Simulation summary

ordered In0.5Ga0.5P0.375As0.625 [P3m1, No. 156], silicon atom occupying a gallium lattice site (site 3 of 4), substitution level 1/12 / DFT (r2SCAN) / unit-cell edge length a 4.102 Å / unit-cell edge length c 27.04 Å / average bond length at the dopant site (4 nearest neighbors) 2.409 Å / change in average atomic volume 0.180 %
cubic pyrochlore calcium pyrotantalate, erbium atom occupying a calcium lattice site, substitution level 1/8 / DFT (PBEsol) / unit-cell edge length a 10.40 Å / average bond length at the dopant site (2 nearest neighbors) 2.229 Å / change in average atomic volume -0.151 %
α-La2W2O9, tantalum atom occupying a lanthanum lattice site (site 1 of 2), substitution level 1/4 / hybrid DFT (HSE06) / unit-cell edge length a 7.024 Å / b lattice parameter 7.548 Å / unit-cell edge length c 7.395 Å / average bond length at the dopant site (9 nearest neighbors) 2.388 Å / change in average atomic volume -0.349 %
Ca4Ag3Ge [R-3m, No. 166], silicon atom occupying a germanium lattice site, substitution level 1/4 / DFT (r2SCAN) / unit-cell edge length a 5.150 Å / unit-cell edge length c 25.61 Å / average bond length at the dopant site (8 nearest neighbors) 3.126 Å / change in average atomic volume -0.136 %
MoNi2Si3 [Pmc21, No. 26], vanadium atom occupying a molybdenum lattice site, substitution level 1/4 / DFT (r2SCAN) / unit-cell edge length a 3.426 Å / b lattice parameter 8.609 Å / unit-cell edge length c 5.158 Å / average bond length at the dopant site (10 nearest neighbors) 2.577 Å / change in average atomic volume -0.795 %
NaBa3Ru2O9 [P63/mmc], Sb substituting for Ru, 1 in 4 / DFT (r2SCAN) (remark: not the ground state) / unit-cell edge length a 5.900 Å / unit-cell edge length c 14.58 Å / average bond length at the dopant site (6 nearest neighbors) 1.996 Å / change in average atomic volume 1.744 %
Hf4C2AsTe [P-6m2], Ti substituting for Hf (site 1 of 2), 1 in 16 / DFT (r2SCAN) / unit-cell edge length a 3.464 Å / unit-cell edge length c 12.72 Å / average bond length at the dopant site (3 nearest neighbors) 2.269 Å / change in average atomic volume -0.757 %
Ru2B3 [P63/mmc, No. 194], scandium atom occupying a ruthenium lattice site, substitution level 1/16 / DFT (r2SCAN) / unit-cell edge length a 2.909 Å / unit-cell edge length c 12.97 Å / average bond length at the dopant site (7 nearest neighbors) 2.309 Å / change in average atomic volume 1.395 %
BaTi4O6 [P4/mmm, No. 123] / DFT (r2SCAN) / unit-cell edge length a 4.008 Å / unit-cell edge length c 8.236 Å
Ru2Al3 [I4/mmm, No. 139], palladium atom occupying a ruthenium lattice site, substitution level 1/18 / DFT (r2SCAN) / unit-cell edge length a 3.075 Å / unit-cell edge length c 14.34 Å / average bond length at the dopant site (14 nearest neighbors) 2.805 Å / change in average atomic volume 0.283 %
SrHgAs2O7 [P-1, No. 2], gallium atom occupying a mercury lattice site, substitution level 1/4 / DFT (r2SCAN) / unit-cell edge length a 5.773 Å / b lattice parameter 7.197 Å / unit-cell edge length c 7.564 Å / average bond length at the dopant site (6 nearest neighbors) 2.031 Å / change in average atomic volume -1.806 %
α-gallium mononitride, rhenium atom occupying a gallium lattice site, 2.78% Re-doped / DFT (r2SCAN) / unit-cell edge length a 3.192 Å / unit-cell edge length c 5.187 Å / average bond length at the dopant site (4 nearest neighbors) 2.024 Å / change in average atomic volume 0.647 %
LuRe2 [P63/mmc] / DFT (r2SCAN) / unit-cell edge length a 5.340 Å / unit-cell edge length c 8.702 Å / mass per unit volume 16.92 g/cm^3 / average nearest-neighbor distance 2.781 Å / minimum atomic pair distance r_min 2.597 Å [experiment: a = 5.335, c = 8.717 Å (MgZn2 type (C14))]
WAlO4 [C2/m, No. 12], phosphorus atom occupying an oxygen lattice site (site 1 of 3), 12.5% P-doped / DFT (PBEsol) / unit-cell edge length a 9.730 Å / b lattice parameter 5.820 Å / unit-cell edge length c 4.922 Å / average bond length at the dopant site (3 nearest neighbors) 2.311 Å / change in average atomic volume 15.61 %
Sc6In2O [Fm-3m] / DFT (r2SCAN) / unit-cell edge length a 8.988 Å / mass per unit volume 4.714 g/cm^3 / average nearest-neighbor distance 2.435 Å / average distance from Sc to the nearest atom 2.222 Å
ZnMoO4 [P2/c], Mn substituting for Zn, 1 in 4 / DFT (r2SCAN) / unit-cell edge length a 4.693 Å / b lattice parameter 5.737 Å / unit-cell edge length c 4.889 Å / average bond length at the dopant site (6 nearest neighbors) 2.114 Å / change in average atomic volume 0.675 %
NbIr3 [R-3m, No. 166] / DFT (r2SCAN) / unit-cell edge length a 5.515 Å / unit-cell edge length c 6.752 Å / mass per unit volume 18.75 g/cm^3 / average nearest-neighbor distance 2.757 Å / average nearest-neighbor distance around Nb (CN = 12) 2.757 Å [experiment: NbIr3 (L12, Pm-3m): density = 18.8 g/cm³]
ScPt2Si2 [P4/nmm], Ta substituting for Sc, 1 in 8 / DFT (r2SCAN) / unit-cell edge length a 3.870 Å / unit-cell edge length c 10.70 Å / average bond length at the dopant site (16 nearest neighbors) 3.147 Å / change in average atomic volume -0.911 %
kesterite-type CZGeS, silicon atom occupying a germanium lattice site, substitution level 1/4 / DFT (r2SCAN) / unit-cell edge length a 5.298 Å / unit-cell edge length c 10.47 Å / average bond length at the dopant site (4 nearest neighbors) 2.155 Å / change in average atomic volume -0.797 %
BaMgAu, film, in (101) orientation,, slab thickness of about 12 Å, surface indexed in the ordered cell / DFT (PBEsol) / unit-cell edge length a 4.469 Å / b lattice parameter 9.733 Å / average nearest-neighbor distance 2.931 Å / thickness between the outermost atoms 10.76 Å
Hf3Zr3TiN7 [I4mm, No. 107] / DFT (r2SCAN) / unit-cell edge length a 3.196 Å / unit-cell edge length c 31.65 Å
ordered Cd0.75Zn0.25O [Cmmm, No. 65] / DFT (r2SCAN) / unit-cell edge length a 6.528 Å / b lattice parameter 9.162 Å / unit-cell edge length c 3.278 Å
YHfZn2 [P4/mmm, No. 123], cadmium atom occupying a zinc lattice site, substitution level 1/16 / DFT (r2SCAN) / unit-cell edge length a 3.406 Å / unit-cell edge length c 6.929 Å / average bond length at the dopant site (13 nearest neighbors) 3.146 Å / change in average atomic volume 1.062 %
Ga2Al2N3As [P1, No. 1] / DFT (r2SCAN) / unit-cell edge length a 3.328 Å / b lattice parameter 5.879 Å / unit-cell edge length c 11.41 Å